{"formula": "amorphous HfO2 with a surface OH density of 6.7 nm⁻²", "case": "surface O atom (bonded to H and Hf, and to Hf of the adsorbate; donating an H bond to O; 1.4 Å below the adsorbate-free surface's top heavy atom) beside the adsorbed product of the step O-H* + O-HfCl3* → (O)2HfCl2* + HCl (earlier: HfCl4 binds at O-H and loses Cl as HCl), adsorption density 0.84 nm⁻²", "xc": "PBEsol ΔSCF on r2SCAN+rVV10 geometries", "remark": "its lab check passed, but had no case like this; one small patch, and a learned potential made the glass; the product may have lower forms", "O 1s core ionization energy (relative to the vacuum level of the surface with no adsorbate, calibrated using one experimental peak) [eV]": 536.19, "XPS chemical shift of O 1s from the substrate component [eV]": 1.68}
{"formula": "α-cristobalite SiO2(101) with 4.9 Q³ silanols/nm²", "case": "surface O atom (bonded to H and Si, and to Al of the adsorbate; donating an H bond to O; level with the adsorbate-free surface's top heavy atom) beside the adsorbed product of the step O-AlMeCl* + O3 → O-AlCl(CH2-OOOH)* (earlier: AlMe2Cl monomer binds at O-H and loses Me as CH4), adsorption density 0.61 nm⁻²", "xc": "r2SCAN ΔSCF on r2SCAN+rVV10 geometries", "remark": "its lab check passed, but had no case like this; the product may have lower forms", "O 1s core ionization energy (relative to the vacuum level of the surface with no adsorbate, calibrated using one experimental peak) [eV]": 539.38, "XPS chemical shift of O 1s from the substrate component [eV]": 1.41, "initial-state O 1s chemical shift referenced to the substrate signal [eV]": 1.29, "final-state (screening) contribution to the O 1s binding energy shift from the substrate line [eV]": 0.12}